Calculated properties

[DFT (r2SCAN)] LiBaTeF (P4/nmm), (112) surface: surface energy γ = 0.51 J m⁻²
[r²SCANh] CdP2Se3 (P3): calculated lowest direct bandgap = 2.62 eV, mass density = 3.81 g/cc, ΔE vs. competing phases = 30 meV/atom
[DFT (r2SCAN)] orthorhombic HfW2B4 (Immm), H interstitial (remark: in a cell of 28 atoms): H binding energy (one added atom) = -1.55 eV, volume change on inserting one H atom = 3.2 Å3
[DFT (r2SCAN)] orthorhombic TiNiRh2(001) surface (Cmcm): surface energy γ = 2.22 J m⁻²
[r²SCANh] triclinic Hf24(CN)CN29 (P1): magnetization M = 0.00 Bohr magnetons per atom
[r²SCAN+rVV10] trigonal Cs3Sc3Te2Se4 (P-3m1): magnetization M = 0.00 Bohr magnetons per atom
[r²SCAN+rVV10] Zr3C (P-3m1): average volume per atom = 18.9 Å³/atom
[DFT (r2SCAN)] monoclinic Ba2CeThO6(11-2) surface (P21/c) (remark: perhaps lowered by a distortion): surface energy γ = 0.91 J m⁻²
[r²SCAN+rVV10] rhombohedral Ti5Fe2Ru8Sn2Si3 (R-3m): largest atomic magnetic moment = 0.76 Bohr magnetons, μ0M = 0.00 T, energy of the lowest non-ferromagnetic order relative to the ferromagnetic state = -11 meV per magnetic atom
[r²SCAN+rVV10] monoclinic aluminum vanadate (C2/m): heat of formation = -2.91 eV per atom
[r²SCAN+rVV10] monoclinic CsNa3In4Te8 (Cc): heat of formation = -0.74 eV per atom
[the study of a defect (r²SCAN, against HSE06's band edges)] Mg3Al2Si3O12 (Ia-3d), interstitial Na: ΔEf of the defect at midgap under optimal growth conditions for its formation = 3.02 eV, mid-gap formation enthalpy ΔHf of the Na interstitial (Δμ_Na = 0 relative to the element) = 1.71 eV
[hybrid DFT (HSE06)] orthorhombic perovskite ScVO3: calculated E_gap = 2.71 eV
[DFT (r2SCAN)] cubic YPd6Sn (Fm-3m): heat of formation = -0.68 eV per atom
[DFT (r2SCAN)] wurtz-stannite Li2CdSnS4(110) surface: surface energy γ = 0.34 J m⁻²
[hybrid DFT (HSE06)] tetragonal ZnGa2GeP4 (I-42m): calculated lowest direct bandgap = 2.17 eV, calculated band gap with SOC = 2.07 eV, mass density = 4.11 g/cc, ΔE vs. competing phases = 2 meV/atom